DFT results

Within DFT (r2SCAN), LaPuN$_{3}$ (P$\bar{1}$) is found to have an effective mass of holes at 5° to the c-axis of 2.0 m₀, a hole effective mass along a direction 15° from [11$\bar{1}$] of 3.2 m₀ and a hole effective mass along a direction 13° from [1$\bar{1}$0] of 4.1 m₀.